Q: What does r2SCAN+rVV10 give for C9H11N3O2S (#2)?
A: The ΔE_hull is 239 meV/atom, the energy of cohesion is 4.72 eV atom⁻¹ and the crystal density is 1.53 g/cm3.